First-principles data

Within optB88-vdW//rev-vdW-DF2, the reaction MoOF4* → MoOF3* + F* on Mo(110) (remark: this method puts whole depositions too far uphill) is found to have a reaction energy with each species adsorbed separately of -0.61 eV.